First-principles data

| Compound | Space group | Functional | Unscreened free-electron (Drude) plasma energy [eV] | Minimum unscreened ħω_p over polarizations [eV] | Lowest plasmon excitation energy [eV] | Negative of the ratio of the real to the imaginary part of the permittivity at 633 nm | Opaque-surface solar absorptance α$_{sol}$ [%] | Luminous transmittance of a 10 nm thick film [%] |
|---|---|---|---|---|---|---|---|---|
| Y2Pd4ZnSn3 | P-4m2 | DFT-r2SCAN | 4.45 | 3.25 | 12.93 | 0.58 | 38 | 44 |